First-principles data

We ran LAK on orthorhombic ScCd7 (space group Cmcm) (r²SCAN geometry, a < c < b setting) and found that its Sharvin conductance per unit area through the (001) plane is 0.415 ×10¹⁵ S/m², its Sharvin conductance per unit area through the (100) plane is 0.399 ×10¹⁵ S/m², its Sharvin conductance per unit area through the (010) plane is 0.418 ×10¹⁵ S/m², its Sharvin conductance per unit area through the (110) plane is 0.413 ×10¹⁵ S/m², its Sharvin conductance per unit area through the (101) plane is 0.408 ×10¹⁵ S/m² and its Sharvin conductance per unit area through the (011) plane is 0.437 ×10¹⁵ S/m². When hexagonal Ni2Ge (space group P63/mmc) (r2SCAN-relaxed structure) is calculated with r2SCAN+SOC (remark: the lattice has imaginary phonons at 295 K in one or more functionals), the Sharvin conductance per unit area through the (0001) plane is 0.756 ×10¹⁵ S/m², the Sharvin conductance per unit area through the (10-10) plane is 0.958 ×10¹⁵ S/m², the Sharvin conductance per unit area through the (11-20) plane is 0.942 ×10¹⁵ S/m² and the Sharvin conductance per unit area through the (10-11) plane is 0.892 ×10¹⁵ S/m². We ran LAK on Li (space group Fm-3m) (remark: not checked against measurements) and found that its Sharvin conductance per unit area through the (001) plane is 0.746 ×10¹⁵ S/m², its Sharvin conductance per unit area through the (110) plane is 0.796 ×10¹⁵ S/m², its Sharvin conductance per unit area through the (111) plane is 0.782 ×10¹⁵ S/m² and its average Sharvin conductance per unit area over all plane orientations is 0.778 ×10¹⁵ S/m². We ran DFT (PBEsol) on cubic LiRhIn2 (space group Fm-3m) (remark: not checked against measurements) and found that its Sharvin conductance per unit area through the (001) plane is 0.815 ×10¹⁵ S/m², its Sharvin conductance per unit area through the (110) plane is 0.779 ×10¹⁵ S/m², its Sharvin conductance per unit area through the (111) plane is 0.811 ×10¹⁵ S/m² and its average Sharvin conductance per unit area over all plane orientations is 0.801 ×10¹⁵ S/m². We ran hybrid DFT (HSE06) on cubic Ba4Bi3 (space group I-43d) (r2SCAN-relaxed structure) (remark: without dispersion, so weakly bound layers or chains may lie too far apart) and found that its Sharvin conductance per unit area through the (001) plane is 0.174 ×10¹⁵ S/m², its Sharvin conductance per unit area through the (110) plane is 0.167 ×10¹⁵ S/m² and its Sharvin conductance per unit area through the (111) plane is 0.167 ×10¹⁵ S/m². When orthorhombic NbNiAs2 (space group Pnma) (r²SCAN geometry, b < a < c setting) is calculated with r2SCAN+SOC, the Sharvin conductance per unit area through the (111) plane is 0.313 ×10¹⁵ S/m². We ran r2SCAN+SOC on cubic CsTe2O6 (space group Fd-3m) (r2SCAN-relaxed structure) (remark: its Fermi surface is small, so slight doping could change this greatly) and found that its Sharvin conductance per unit area through the (001) plane is 0.0443 ×10¹⁵ S/m², its Sharvin conductance per unit area through the (110) plane is 0.0485 ×10¹⁵ S/m² and its Sharvin conductance per unit area through the (111) plane is 0.0500 ×10¹⁵ S/m². We ran LAK on hcp Zr (r2SCAN-relaxed structure) and found that its Sharvin conductance per unit area through the (0001) plane is 0.559 ×10¹⁵ S/m², its Sharvin conductance per unit area through the (10-10) plane is 0.461 ×10¹⁵ S/m², its Sharvin conductance per unit area through the (11-20) plane is 0.476 ×10¹⁵ S/m² and its Sharvin conductance per unit area through the (10-11) plane is 0.493 ×10¹⁵ S/m². We ran DFT (PBEsol) on orthorhombic Y3Ge5 (r²SCAN geometry, a < c < b setting) and found that its Sharvin conductance per unit area through the (111) plane is 0.257 ×10¹⁵ S/m². When Heusler Ni2CuSn (r2SCAN-relaxed structure) is calculated with hybrid DFT (HSE06) (remark: the lattice has imaginary phonons at 295 K in one or more functionals), the Sharvin conductance per unit area through the (001) plane is 1.06 ×10¹⁵ S/m², the Sharvin conductance per unit area through the (110) plane is 1.04 ×10¹⁵ S/m² and the Sharvin conductance per unit area through the (111) plane is 1.08 ×10¹⁵ S/m². We ran LAK on hexagonal LuCuSn (space group P63/mmc) (r2SCAN-relaxed structure) and found that its Sharvin conductance per unit area through the (0001) plane is 0.222 ×10¹⁵ S/m², its Sharvin conductance per unit area through the (10-10) plane is 0.336 ×10¹⁵ S/m², its Sharvin conductance per unit area through the (11-20) plane is 0.344 ×10¹⁵ S/m² and its Sharvin conductance per unit area through the (10-11) plane is 0.331 ×10¹⁵ S/m². We ran r2SCAN+SOC on Pd2Al (space group Pnma) (r2SCAN structure, axes b < a < c) and found that its Sharvin conductance per unit area through the (111) plane is 0.592 ×10¹⁵ S/m². When Pt2In3 (space group P-3m1) (r2SCAN structure) is calculated with r2SCAN+SOC, the Sharvin conductance per unit area through the (0001) plane is 0.283 ×10¹⁵ S/m², the Sharvin conductance per unit area through the (10-10) plane is 0.431 ×10¹⁵ S/m², the Sharvin conductance per unit area through the (11-20) plane is 0.426 ×10¹⁵ S/m² and the Sharvin conductance per unit area through the (10-11) plane is 0.395 ×10¹⁵ S/m². We ran DFT (r2SCAN) on cubic LiTl (space group Pm-3m) (r2SCAN-relaxed structure) and found that its Sharvin conductance per unit area through the (001) plane is 0.779 ×10¹⁵ S/m², its Sharvin conductance per unit area through the (110) plane is 0.872 ×10¹⁵ S/m² and its Sharvin conductance per unit area through the (111) plane is 0.931 ×10¹⁵ S/m². When B19 MoIr (space group Pmma) is calculated with hybrid DFT (HSE06) (remark: not checked against measurements), the Sharvin conductance per unit area through the (001) plane is 0.866 ×10¹⁵ S/m², the Sharvin conductance per unit area through the (100) plane is 1.08 ×10¹⁵ S/m², the Sharvin conductance per unit area through the (010) plane is 1.13 ×10¹⁵ S/m², the Sharvin conductance per unit area through the (110) plane is 1.16 ×10¹⁵ S/m², the Sharvin conductance per unit area through the (101) plane is 1.02 ×10¹⁵ S/m² and the Sharvin conductance per unit area through the (011) plane is 1.09 ×10¹⁵ S/m². We ran DFT (r2SCAN) on orthorhombic YCd3 (space group Cmcm) (relaxed using the r2SCAN functional, c the shortest axis and b the longest) and found that its Sharvin conductance per unit area through the (001) plane is 0.559 ×10¹⁵ S/m², its Sharvin conductance per unit area through the (100) plane is 0.409 ×10¹⁵ S/m², its Sharvin conductance per unit area through the (010) plane is 0.429 ×10¹⁵ S/m², its Sharvin conductance per unit area through the (110) plane is 0.416 ×10¹⁵ S/m², its Sharvin conductance per unit area through the (101) plane is 0.526 ×10¹⁵ S/m² and its Sharvin conductance per unit area through the (011) plane is 0.548 ×10¹⁵ S/m². We ran DFT (r2SCAN) on tetragonal Hf2GaSb3 (space group P-4m2) (r2SCAN-relaxed structure) and found that its Sharvin conductance per unit area through the (001) plane is 0.170 ×10¹⁵ S/m², its Sharvin conductance per unit area through the (100) plane is 0.458 ×10¹⁵ S/m², its Sharvin conductance per unit area through the (110) plane is 0.404 ×10¹⁵ S/m², its Sharvin conductance per unit area through the (101) plane is 0.423 ×10¹⁵ S/m² and its Sharvin conductance per unit area through the (111) plane is 0.391 ×10¹⁵ S/m². We ran hybrid DFT (HSE06) on Sr2Au6Zn3 (space group R-3c) (r2SCAN structure) and found that its Sharvin conductance per unit area through the (0001) plane is 0.458 ×10¹⁵ S/m², its Sharvin conductance per unit area through the (10-10) plane is 0.427 ×10¹⁵ S/m², its Sharvin conductance per unit area through the (11-20) plane is 0.424 ×10¹⁵ S/m² and its Sharvin conductance per unit area through the (10-11) plane is 0.431 ×10¹⁵ S/m². We ran DFT (PBEsol) on Hf2InC MAX phase (space group P63/mmc) (r2SCAN-relaxed structure) and found that its Sharvin conductance per unit area through the (0001) plane is 0.150 ×10¹⁵ S/m², its Sharvin conductance per unit area through the (10-10) plane is 0.438 ×10¹⁵ S/m², its Sharvin conductance per unit area through the (11-20) plane is 0.415 ×10¹⁵ S/m² and its Sharvin conductance per unit area through the (10-11) plane is 0.434 ×10¹⁵ S/m². We ran r2SCAN+SOC on hexagonal BaMo3Se3 (space group P63/m) (r2SCAN-relaxed structure) and found that its Sharvin conductance per unit area through the (0001) plane is 0.346 ×10¹⁵ S/m², its Sharvin conductance per unit area through the (10-10) plane is 0.0554 ×10¹⁵ S/m², its Sharvin conductance per unit area through the (11-20) plane is 0.0550 ×10¹⁵ S/m² and its Sharvin conductance per unit area through the (10-11) plane is 0.311 ×10¹⁵ S/m². We ran DFT (r2SCAN) on mitrofanovite Pt3Te4 (r2SCAN-relaxed structure) (remark: without dispersion, so weakly bound layers or chains may lie too far apart) and found that its Sharvin conductance per unit area through the (0001) plane is 0.233 ×10¹⁵ S/m², its Sharvin conductance per unit area through the (10-10) plane is 0.406 ×10¹⁵ S/m², its Sharvin conductance per unit area through the (11-20) plane is 0.400 ×10¹⁵ S/m² and its Sharvin conductance per unit area through the (10-11) plane is 0.407 ×10¹⁵ S/m². We ran LAK on CsCl-type LiPb (remark: not checked against measurements; the lattice has imaginary phonons at 295 K in one or more functionals) and found that its Sharvin conductance per unit area through the (001) plane is 0.785 ×10¹⁵ S/m², its Sharvin conductance per unit area through the (110) plane is 0.903 ×10¹⁵ S/m², its Sharvin conductance per unit area through the (111) plane is 0.990 ×10¹⁵ S/m² and its average Sharvin conductance per unit area over all plane orientations is 0.896 ×10¹⁵ S/m². When tetragonal LuPt2Si2 (space group I4/mmm) is calculated with LAK (remark: not checked against measurements; the lattice has imaginary phonons at 295 K in one or more functionals), the Sharvin conductance per unit area through the (001) plane is 0.715 ×10¹⁵ S/m², the Sharvin conductance per unit area through the (100) plane is 0.617 ×10¹⁵ S/m², the Sharvin conductance per unit area through the (110) plane is 0.603 ×10¹⁵ S/m², the Sharvin conductance per unit area through the (101) plane is 0.647 ×10¹⁵ S/m², the Sharvin conductance per unit area through the (111) plane is 0.622 ×10¹⁵ S/m² and the average Sharvin conductance per unit area over all plane orientations is 0.663 ×10¹⁵ S/m². We ran DFT (r2SCAN) on orthorhombic Y2Al (space group Pnma) (r²SCAN geometry, b < a < c setting) and found that its Sharvin conductance per unit area through the (001) plane is 0.320 ×10¹⁵ S/m², its Sharvin conductance per unit area through the (100) plane is 0.318 ×10¹⁵ S/m², its Sharvin conductance per unit area through the (010) plane is 0.243 ×10¹⁵ S/m², its Sharvin conductance per unit area through the (110) plane is 0.283 ×10¹⁵ S/m², its Sharvin conductance per unit area through the (101) plane is 0.304 ×10¹⁵ S/m² and its Sharvin conductance per unit area through the (011) plane is 0.275 ×10¹⁵ S/m². When rhombohedral BaCu2Ga (space group R-3m) (r2SCAN-relaxed structure) is calculated with DFT (PBEsol), the Sharvin conductance per unit area through the (0001) plane is 0.229 ×10¹⁵ S/m², the Sharvin conductance per unit area through the (10-10) plane is 0.627 ×10¹⁵ S/m², the Sharvin conductance per unit area through the (11-20) plane is 0.605 ×10¹⁵ S/m² and the Sharvin conductance per unit area through the (10-11) plane is 0.618 ×10¹⁵ S/m². When orthorhombic Pd2B (space group Pnnm) (relaxed using the r2SCAN functional, c the shortest axis and b the longest) is calculated with DFT (r2SCAN), the Sharvin conductance per unit area through the (001) plane is 0.430 ×10¹⁵ S/m², the Sharvin conductance per unit area through the (100) plane is 0.588 ×10¹⁵ S/m², the Sharvin conductance per unit area through the (010) plane is 0.860 ×10¹⁵ S/m², the Sharvin conductance per unit area through the (110) plane is 0.697 ×10¹⁵ S/m², the Sharvin conductance per unit area through the (101) plane is 0.519 ×10¹⁵ S/m² and the Sharvin conductance per unit area through the (011) plane is 0.547 ×10¹⁵ S/m². We ran r2SCAN+SOC on RhSn2 (space group Cmce) (r2SCAN structure, axes b < c < a) and found that its Sharvin conductance per unit area through the (001) plane is 0.409 ×10¹⁵ S/m², its Sharvin conductance per unit area through the (100) plane is 0.157 ×10¹⁵ S/m², its Sharvin conductance per unit area through the (010) plane is 0.405 ×10¹⁵ S/m², its Sharvin conductance per unit area through the (110) plane is 0.371 ×10¹⁵ S/m², its Sharvin conductance per unit area through the (101) plane is 0.373 ×10¹⁵ S/m² and its Sharvin conductance per unit area through the (011) plane is 0.380 ×10¹⁵ S/m². We ran r2SCAN+SOC on tetragonal Nb5Cu4Si4 (space group I4/m) (r2SCAN-relaxed structure) and found that its Sharvin conductance per unit area through the (001) plane is 0.297 ×10¹⁵ S/m², its Sharvin conductance per unit area through the (100) plane is 0.243 ×10¹⁵ S/m², its Sharvin conductance per unit area through the (110) plane is 0.247 ×10¹⁵ S/m², its Sharvin conductance per unit area through the (101) plane is 0.292 ×10¹⁵ S/m² and its Sharvin conductance per unit area through the (111) plane is 0.288 ×10¹⁵ S/m². We ran RPBE on θ-CuAl2 (remark: not checked against measurements) and found that its Sharvin conductance per unit area through the (001) plane is 1.14 ×10¹⁵ S/m², its Sharvin conductance per unit area through the (100) plane is 0.953 ×10¹⁵ S/m², its Sharvin conductance per unit area through the (110) plane is 0.903 ×10¹⁵ S/m², its Sharvin conductance per unit area through the (101) plane is 1.01 ×10¹⁵ S/m², its Sharvin conductance per unit area through the (111) plane is 1.00 ×10¹⁵ S/m² and its average Sharvin conductance per unit area over all plane orientations is 0.988 ×10¹⁵ S/m². When orthorhombic I (space group Immm) (r2SCAN-relaxed structure, a < b < c) is calculated with DFT (PBEsol) (remark: without dispersion, so weakly bound layers or chains may lie too far apart; the lattice has imaginary phonons at 295 K in one or more functionals), the Sharvin conductance per unit area through the (001) plane is 0.0299 ×10¹⁵ S/m², the Sharvin conductance per unit area through the (100) plane is 0.734 ×10¹⁵ S/m², the Sharvin conductance per unit area through the (010) plane is 0.328 ×10¹⁵ S/m², the Sharvin conductance per unit area through the (110) plane is 0.647 ×10¹⁵ S/m², the Sharvin conductance per unit area through the (101) plane is 0.685 ×10¹⁵ S/m² and the Sharvin conductance per unit area through the (011) plane is 0.294 ×10¹⁵ S/m². We ran r2SCAN+SOC on orthorhombic NbOsTe4 (space group Pmn21) (r2SCAN-relaxed structure, a < b < c) (remark: without dispersion, so weakly bound layers or chains may lie too far apart) and found that its Sharvin conductance per unit area through the (001) plane is 0.0471 ×10¹⁵ S/m², its Sharvin conductance per unit area through the (100) plane is 0.214 ×10¹⁵ S/m², its Sharvin conductance per unit area through the (010) plane is 0.0798 ×10¹⁵ S/m², its Sharvin conductance per unit area through the (110) plane is 0.205 ×10¹⁵ S/m², its Sharvin conductance per unit area through the (101) plane is 0.206 ×10¹⁵ S/m² and its Sharvin conductance per unit area through the (011) plane is 0.0704 ×10¹⁵ S/m². We ran DFT (PBEsol) on orthorhombic Ta2NiSe5 (r2SCAN-relaxed structure, a < b < c) (remark: without dispersion, so weakly bound layers or chains may lie too far apart) and found that its Sharvin conductance per unit area through the (001) plane is 0.0330 ×10¹⁵ S/m², its Sharvin conductance per unit area through the (100) plane is 0.138 ×10¹⁵ S/m², its Sharvin conductance per unit area through the (010) plane is 0.0187 ×10¹⁵ S/m², its Sharvin conductance per unit area through the (110) plane is 0.133 ×10¹⁵ S/m², its Sharvin conductance per unit area through the (101) plane is 0.135 ×10¹⁵ S/m² and its Sharvin conductance per unit area through the (011) plane is 0.0278 ×10¹⁵ S/m².